{"compound": "near-interfacial V_O in an amorphous SiO₂/InGaZnO₄ bilayer, both layers amorphous", "system": "in the amorphous SiO₂, 1.5 Å away from interface 2", "method": "HISS", "remark": "one site in one model; one charge is only metastable; includes a wider rearrangement of the stack; the carrier is trapped on other atoms nearby; the same calculation in HSE06 missed its lab check", "Fermi level above the amorphous InGaZnO₄ VBM at which charge states +1 and 0 have equal formation energy [eV]": 3.67}
{"compound": "intermetallic AuAl₂", "space_group": "Fm3̄m, no. 225", "system": "fluorite structure, (111)[112̄] shear, other stress components relaxed", "method": "RPBE", "remark": "past the first instability in r2SCAN", "shear force per unit deformed area at 21% shear strain [GPa]": 7.12, "shear force per unit deformed area at 24.5% shear strain [GPa]": 7.29, "shear force per unit deformed area at 28% shear strain [GPa]": 7.19, "shear force per unit deformed area at 31.5% shear strain [GPa]": 6.33}
{"compound": "transition state in the aqueous cleavage of the Ga-O bond of Ga(OH)2(H2O)-OZn(OH)(H2O)2 (a cluster model of an oxide of In, Ga, Zn or Sn, such as IGZO or ITO) by acid hydrolysis with H3O⁺", "system": "3 further explicit waters, etchant at 1 mol/L, hydrolysis; at this point: Ga-O forms, Ga-O breaks and H transfer", "method": "ωB97M-V/SMD//B3LYP-D4", "Ga-O Wiberg bond order (bond to the leaving group)": 0.19, "intrinsic atomic orbital (IAO) charge on the Ga center [e]": 1.35, "IAO atomic charge on the departing O atom [e]": -0.98, "WBI(Ga–O, forming)": 0.40}
{"compound": "zinc oxide ZnO", "space_group": "P6₃mc, no. 186", "system": "V_Zn at the c-screw threading dislocation along [0001], [0001] Burgers vector, [0001] line, energetically preferred core among those found, defect–defect distance along the line 10.4 Å", "method": "r²SCAN", "remark": "this method missed its lab check in Si", "segregation energy from the bulk (charge state -2) to the dislocation core (charge state 0), Fermi level at mid-gap, sign chosen so that positive means attraction [eV]": 2.77, "dislocation binding energy of the defect with charge 0, positive if attractive [eV]": 3.29, "dislocation binding energy of the defect with charge -1, positive if attractive [eV]": 2.54, "dislocation binding energy of the defect with charge -2, positive if attractive [eV]": 1.86}
{"compound": "W–O bond cleavage in WO₂(OH)-OWO₂OH (WO₃ cluster model) by two HF molecules in aqueous solution", "system": "via initial addition of the incoming ligand to the metal, 1 M etchant as a preformed complex, 3 added explicit waters", "method": "ωB97M-V/SMD//B3LYP-D4", "remark": "this method missed its lab check; includes the metal's uptake of water; the metal may hold too few waters; forms with a further bridge, which can be much lower, were left out", "G(product complex) − G(separated reactants) at 25 °C [kJ mol⁻¹]": -51.2}
{"compound": "pre-reactive complex for the protonolysis reaction Ga(CH₃)₃ + CH₃CH₂OH → Ga(CH₃CH₂O)(CH₃)₂ + CH₄ in the gas phase", "system": "multiplicity = 1", "method": "ωB97X-D3(BJ)", "molar entropy at 298 K and 1 bar referenced to the isolated reactants [J/(mol K)]": -157.8, "sum of Hirshfeld atomic charges Σq over the fragment from reactant 1 [e]": -0.23}
{"compound": "SiI₂N(C(CH₃)(NCH₃))(CH₃)* → SiIN(C(CH₃)(NCH₃))(CH₃)* + I* on the Co/Si-terminated CoSi₂(110) surface", "method": "optB88-vdW//rev-vdW-DF2", "remark": "not checked against measurements", "reaction energy E_rxn, non-interacting separate adsorbates [eV]": -0.13}
{"compound": "tantalum aluminum carbide Ta₂AlC", "space_group": "P6₃/mmc, no. 194", "system": "In_C defect", "method": "PBEsol on r2SCAN geometries", "remark": "not checked against measurements", "solution energy of In relative to bulk In and diamond [eV]": 9.36}
{"compound": "amorphous Ga-Zn oxide (Ga:Zn = 2:1)", "system": "nearest metal to an H on metal at interstitial H (charge -1)", "method": "LAK ΔSCF on r2SCAN geometries", "remark": "not checked against measurements; a learned potential made the glass; some sites include a lasting rearrangement of the glass; most sites probably have a lower form", "site-to-site variation (1σ) in the Ga 2p core-level shift across the 24 sites where the atom in question is Ga [eV]": 0.35, "site-to-site variation (1σ) in the Zn 2p core-level shift across the 8 sites where the atom in question is Zn [eV]": 0.38}
{"compound": "BH₂ adsorbed on Ir(111) with an Cl precoverage of 7.8 nm⁻²", "system": "1.03 nm² of surface per periodic cell", "method": "rev-vdW-DF2", "remark": "this method missed its lab check on clean surfaces; the layer rearranges into a higher form than its reference, and a lower one may exist; an adsorbed state may be short-lived; the search may have missed a lower arrangement of the layer", "formation energy (reference species: BH₃(g), H₂(g)) [eV]": -1.55, "change in adsorption energy relative to the clean surface (positive = weaker binding) [eV]": 0.73}
{"compound": "gas-phase protolysis Cu(acac)2 + HN(CH3)2 → Cu(N(CH3)2)(acac) + Hacac", "system": "Hacac: acetylacetone (enol), acac: acetylacetonate", "method": "PW6B95-D3(BJ)//ωB97X-D3(BJ)", "remark": "the same calculation in ωB97M-V missed its lab check on transition metals' reaction enthalpies", "molar reaction enthalpy Δ_rH at T = 298 K [kJ mol⁻¹]": 87.0}
{"compound": "gaseous AlCl2(OiPr)", "system": "name: dichloro(isopropoxo)aluminium", "method": "binary-encounter-Bethe (BEB) theory on G0W0 levels//ωB97X-D3(BJ)", "remark": "this method missed its lab check", "peak electron-impact TICS [Å²]": 19.3}